DFT results

* Pd4SiSr (Pnma), (101) face: r2SCAN γ_surf 1.18 J/m2
* Cl2Hg3Se2 (I213), (310) face: r²SCAN+rVV10 γ_surf 0.40 J/m2
* BaLi2Te2 (P-3m1), (01-13) face: r2SCAN γ_surf 0.32 J/m2
* MnRh (Pm-3m), (210) surface: r2SCAN γ_surf 2.17 J/m2
* alpha-Al2O3 (R-3c), (0001) surface: r2SCAN γ_surf 1.88 J/m2 [experiment: Al2O3 (R-3c): mean surface energy 1 J/m² (from equilibrium with liquid nickel, sessile drop)]
* Cu2CdGeTe2Se2 (Fmm2), (113) surface: r2SCAN γ_surf 0.38 J/m2
* BaMg2S3 (Immm), (010) surface: r2SCAN γ_surf 0.48 J/m2
* MoTaV (Imma), (013) face: r2SCAN γ_surf 3.22 J/m2
* O6Sr2TeZn (C2/m), (110) face: r2SCAN (remark: may be polar) γ_surf 1.71 J/m2
* B4BaS7 (Pmn21), (011) face: r2SCAN (remark: may be polar) γ_surf 0.52 J/m2
* AgAlHg2S4 (I-42m), (101) face: r2SCAN γ_surf 0.30 J/m2
* La2N3Ti (Immm), (103) face: r2SCAN γ_surf 0.57 J/m2